Computed values

When 4H-GeC (P63mc starting geometry) is calculated with HSE, the computed bandgap energy is 3.02 eV. We ran SevenNet-0 (machine-learned potential) on CoPt<sub>3</sub>Ni<sub>4</sub>Si<sub>8</sub> (Cm) (-1% uniaxial strain parallel to [001]) and found that its total energy per atom referenced to zero strain is 0.352 meV/atom and its uniaxial stress (tension positive) is -0.828 GPa. We ran GGA-PBE on Ca<sub>2</sub>ScVO<sub>6</sub> (P2<sub>1</sub>/c) and found that its density ρ is 3.811 g/cm3, its mean NN distance is 1.998 Å, its unit-cell parameter a is 7.789 Å, its length of lattice vector b is 5.435 Å, its lattice constant c is 5.600 Å and its β angle of the conventional unit cell is 90.51 degrees. When AgZn<sub>3</sub> (P-6m2) (biaxially strained by +3.6% in the (0001) plane) is calculated with r²SCAN, the average in-plane stress (σ<sub>xx</sub> + σ<sub>yy</sub>)/2 (tensile > 0) is 4.813 GPa.